## GaAl3PAs3 (Pm)
GW (G0W0@PBE) results
theoretical electronic band gap: 2.03 eV

## HfNbCN (P4/mmm), (110) surface plane, slab thickness = 9.0 Å
PET-OMat-S (machine-learned potential) results
surface energy: 1.15 J/m²

## ZnSiP2 (P3m1)
SCAN results
DOS near E_F (about ±0.2 eV): 0.157 states/eV per atom
average band velocity magnitude at E_F: 3.215 10⁵ m/s

## Hf2Zr2CN3 (R-3m), neutral carbon vacancy (V_C), 32-atom supercell, elemental reference states
optB88-vdW results
remark: doubtful: it includes the strain energy of another functional's geometry
formation enthalpy: 2.58 eV

## ScAg2 (I4/mmm), (100) surface plane, slab thickness = 5.4 Å
DFT (PBE) results
DOS near E_F (about ±0.2 eV): 1.119 states/eV per atom

## ordered GaP0.2As0.8 (R3m), (11-20) surface plane, slab thickness = 7.9 Å
LAK results
remark: doubtful: it includes the strain energy of another functional's geometry
surface energy: 0.71 J/m²

## Ge2P2Te (P-3m1), free-standing 2D crystal, number of layers: 3
DFT (PBEsol) results
WF: 5.19 eV

## ordered Al0.5Ga0.5As (P4/mmm)
SCAN results
DOS near E_F (about ±0.2 eV): 0.504 states/eV per atom

## antiperovskite MgCNi3
DFT (PBE) results
remark: doubtful
DOS near E_F (about ±0.4 eV): 0.673 states/eV per atom

## InPN2 (P3m1), sheet, 2 layers
PBE+D3(BJ) results
DOS near E_F (about ±0.2 eV): 0.206 states/eV per atom

## MoAsF (R3m), free-standing 2D crystal, number of layers: 2
HSE03 results
remark: doubtful
VBM depth below vacuum: 6.17 eV

## Ga6AsP3N2 (P1)
DFT (PBEsol) results
alloy formation enthalpy from the Cmc21 parent compounds Ga3P2N and Ga3As2N: 2.854 meV/atom